Simulation summary

r2SCAN+rVV10 run on Gd2O3 (110)/Bi4Ge3O12 (110) interface finished: work of separation = 1.77 J/m², shortest distance across = 1.79 Å, interface dipole = -1.24 eV
r2SCAN+rVV10 run on PtSb (10-11)/Y2SiO5 (10-1) interface finished: shortest distance across = 2.16 Å, interface dipole = 0.294 eV
r2SCAN+rVV10 with HSE06 band edges run on BaO (100)/YScO3 (001) stack finished: valence offset (film less substrate) = 0.719 eV, conduction offset (film less substrate) = -2.36 eV
r2SCAN+rVV10 with HSE06 band edges run on Cmcm TiSi2(010) on R-3m Tl2O(0001) (remark: this method failed a lab check: a barrier's change between two metals on one substrate) finished: electron barrier = -0.243 eV, hole barrier = 1.21 eV
r2SCAN+rVV10 run on IrO2 (110)/ThP (100) interface finished: work of separation = 3.52 J/m², shortest distance across = 2.24 Å, contact potential = 3.30 eV
r2SCAN+rVV10 run on PrNbO4 (010)/InPO4 (011) interface finished: work of separation = 1.28 J/m², shortest distance across = 2.05 Å
r2SCAN+rVV10 with HSE06 band edges run on NaH (100)/InSe (0001) (P6_3/mmc) stack finished: valence offset (film less substrate) = 0.494 eV, conduction offset (film less substrate) = 4.27 eV
r2SCAN+rVV10 with HSE06 band edges run on Cmcm NbB(010) on F-43m BN(100) (remark: this method failed a lab check: a barrier's change between two metals on one substrate) finished: electron barrier = 2.56 eV, hole barrier = 3.23 eV